marcasite-type FeP2 (Pnnm); r²SCAN; mean electron effective mass: 1.25 electron masses
triclinic NbS3; r2SCAN+D4; mean electron effective mass: 0.62 electron masses
Ag3VO4 (I-42m); r2SCAN+rVV10; mean electron effective mass: 0.67 electron masses
NaMn2SbSe (I4mm); r2SCAN+rVV10; mean electron effective mass: 1.17 electron masses
NaTi2N3 (I4/mmm); r²SCAN; mean electron effective mass: 0.37 electron masses
3R-WSe2; r2SCAN+D4; mean electron effective mass: 0.57 electron masses
Cr2Se2BrCl (Pmm2); r2SCAN+rVV10; mean electron effective mass: 0.61 electron masses
NaBiS2 (I4_1/amd); r2SCAN+rVV10; mean electron effective mass: 0.17 electron masses
TlGe2IBr4 (I4/mcm); r²SCAN; mean electron effective mass: 0.27 electron masses
scheelite-type AgReO4; r²SCAN; mean electron effective mass: 1.26 electron masses
Cs2MnVBr6 (Fm-3m); r2SCAN+U+rVV10; mean electron effective mass: 0.69 electron masses
In2AsSeBr (Cmc21); r²SCAN; mean electron effective mass: 0.22 electron masses